Simulation summary

Formula  Symmetry  Case  Method  Remark  Result
clean Pt(111)  -  surface Pt atom (bonded to H and 9 Pt; 0.2 Å above the adsorbate-free surface's top heavy atom) beside reacted HBr (split into Br (on Pt) and H (on Pt)), surface concentration Γ = 0.94 nm⁻²  r²SCAN+rVV10  other products may be lower  internuclear distance of the platinum-hydrogen bond 1.54 Å; shortest Pt-Pt bond distance 2.71 Å; d$_{max}$(Pt–Pt) 2.89 Å
NH$_2$/NH-terminated β-Si$_3$N$_4$(0001) (6.0 NH$_2$ nm⁻², 6.0 NH nm⁻²)  -  band of the antisymmetric Si-N stretch of NH bonded to two Si (one mode per cell) at the reacting site after the step N-H* + SiHCl3 → N-SiHCl2* + HCl, cell area 1.5 nm²  r²SCAN+rVV10  not checked against measurements; the product may have lower forms  IR intensity per cell from the dynamic dipole normal to the surface 84 km/mol
amorphous In-Ga-Zn oxide (In:Ga:Zn = 5:1:6)  -  O atom (neighbours Zn at 1.94 Å (which has 3 O), Zn at 1.97 Å (4 O), Zn at 1.99 Å (3 O), Zn at 2.03 Å (4 O); 2.61 Å from the defect) at an O vacancy (charge 0; the missing O was bonded to 2 In and 2 Zn; nearest metals In at 1.7 Å, Zn at 1.7 Å, In at 2.4 Å, Zn at 2.7 Å and Zn at 3.1 Å)  HSE06 on r²SCAN geometries  such values missed their lab check; a learned potential made the glass  ¹⁷O quadrupolar coupling constant C_Q -2.25 MHz; asymmetry parameter η of the electric field gradient tensor 0.70
4H-SiC  -  As substituting for Si adjacent to Mg substituting for Si (As$_{\mathrm{Si}}$–Mg$_{\mathrm{Si}}$), 4H polytype, charge -1, on the Si site with 4 C at 1.88 to 1.89 Å, atom: Mg with 4 C at 2.07 to 2.09 Å, part of the defect  r²SCAN ΔSCF  such values missed their lab check, which had only other elements; the frozen core may make Mg's shifts 10 to 20% too large  Mg 2p XPS chemical shift vs. Mg on the Si site (q = -2) 0.42 eV; Mg 2p BE shift due to initial-state effects, relative to the Mg-on-Si defect at q = -2 0.41 eV; core-hole screening contribution to the Mg 2p binding-energy shift with respect to substitutional Mg_Si with charge -2 0.01 eV
zircon-type ZrSiO$_4$  -  F substituting for O adjacent to P substituting for Si (F$_{\mathrm{O}}$–P$_{\mathrm{Si}}$), charge state -1, total spin 1/2, approximate point group C1  r²SCAN on HSE06 geometries  this charge is never the stable one  total net spin on fluorine atoms 0.06 electrons; total net spin on oxygen atoms 0.21 electrons; total net spin on phosphorus atoms 0.04 electrons; total net spin on silicon atoms 0.02 electrons; total net spin on zirconium atoms 0.68 electrons
β-phase Ga$_2$O$_3$ (010) facet with a hydroxyl layer of 5.8 terminally bound and 5.8 bridge-bonded OH per nm²  -  Ti atom (in Cl3Ti; bonded to 3 Cl, and to 3 O of the surface) of the adsorbed product of the step O-H* + TiCl4 → O-TiCl3* + HCl, surface concentration Γ = 0.73 nm⁻²  r²SCAN ΔSCF on r²SCAN+rVV10 geometries  not checked against measurements; the product may have lower forms; less sure for a transition metal in a compound  Ti 2p3/2 CLS in the initial-state approximation, relative to Ti bonded to 4 Cl in an isolated TiCl$_4$ molecule -0.08 eV
AlN(10$\bar{1}$0) slab with a single H adsorbed on every top-layer N and a single OH on every top-layer Al  -  band of the bend of NH bonded to three Al (the lower in wavenumber of 2 such; 3 modes per cell) at the reacting site before the step O-H* + MoO2Cl2 → O-MoO2Cl* + HCl, cell area 0.9 nm²  GGA-PBEsol  not checked against measurements  IR intensity per cell from the dynamic dipole normal to the surface 3.7 km/mol
SiH$_4$* dissociation to SiH$_3$* + H* on the (10$\bar{1}$2) face of Si-terminated NbSi$_2$ carrying 7.8 CH$_3$ per nm²  -  surface cell area 1.53 nm²  optB88-vdW//rev-vdW-DF2  the same calculation in rev-vdW-DF2 missed its lab check on clean surfaces' barriers; the surface itself rearranges; the layer rearranges into a higher form than its reference, and a lower one may exist; may include a further rebuilding of the surface; any barrier to entering the layer is left out  transition-state level on the energy profile, with the gas-phase reactant as zero -0.03 eV
BiSbTe$_3$  P2/m, #10  Co substituting for Bi (Co$_{\mathrm{Bi}}$), chemically ordered alloy  HSE  -  nearest-neighbour distance d$_{NN}$ of Co (neighbour: Te), charge -1 2.77 Å; Co displacement from the ideal lattice site, charge state -1 0.09 Å; nearest-neighbour distance d$_{NN}$ of Co (neighbour: Te), charge -2 2.74 Å; Co displacement from the ideal lattice site, charge state -2 0.04 Å
otherwise H-terminated Si(111)  -  band of the symmetric Si-H stretch of SiH3 bonded to Si (one mode per cell) at the reacting site after the step Si2H6(g) → Si2H5* + H* (at two neighbouring top atoms (bare Si and bare Si)), cell area 1.2 nm²  GGA-PBEsol  not checked against measurements; the product may have lower forms  IR intensity per cell from the dynamic dipole normal to the surface 36 km/mol
missing O atom with Cl added, near the boundary of amorphous HfO$_2$ on amorphous InGaZnO$_4$  -  5.7 Å deep in a-HfO$_2$, measured from interface 1  HSE  one site in one model; a lower structure may be missing; the defect moves or rebonds away from this site; includes a wider rearrangement of the stack; not checked against measurements  Cl binding energy at fixed charge state q = +2 (free-atom reference, positive = bound) 0.69 eV
gas-phase protolysis Ta((CH3)3CN)(N(CH3)2)3 + CH3OH → Ta((CH3)3CN)(N(CH3)2)2(CH3O) + HN(CH3)2  -  -  ωB97M-V//ωB97X-D3(BJ)  this method missed its lab check on transition metals' reaction enthalpies  298 K reaction enthalpy -58.1 kJ mol⁻¹; ΔG of reaction at 100 °C and 1 bar -65.6 kJ mol⁻¹; ΔG of reaction at 200 °C and 1 bar -67.1 kJ mol⁻¹; ΔG of reaction at 300 °C and 1 bar -68.4 kJ mol⁻¹; ΔG of reaction at 400 °C and 1 bar -69.6 kJ mol⁻¹